Computed values

amorphous phase of InGaZnO₄ (270 K/ps quench), O atom (of a hydroxyl; neighbours Zn at 1.86 Å (which has 3 O), Zn at 1.96 Å (5 O); H at 0.983 Å; 0.98 Å from the defect) at interstitial H (charge +1; as a hydroxyl; nearest metals Zn at 2.3 Å, Zn at 2.4 Å, Ga at 2.5 Å, Ga at 2.8 Å and In at 3.2 Å)
functional: r2SCAN ΔSCF
remark: a learned potential made the glass; without the cell's charged background, about 0.2 eV higher per unit of positive charge
ΔE_B(O 1s) with respect to the pristine-film O average: 1.21 eV

silylated SiO₂ (α-cristobalite, (101) face) with 2.4 –OSi(CH₃)₃ and 2.4 residual OH per nm², O atom (in O3; bonded to O, and to Si of the surface) of reacted O3 (turned into CH3O3 (with CH3 from the slab, on Si)), coverage 0.61 per nm²
functional: PBEsol ΔSCF on r2SCAN+rVV10 geometries
remark: not checked against measurements; one of several forms of this termination; other products may be lower; less sure, as electrons probably drifted into a level that the hole pulls down
O 1s core-electron binding energy shift (ΔCEBE) relative to O bound to O in an isolated O₃ molecule: -4.12 eV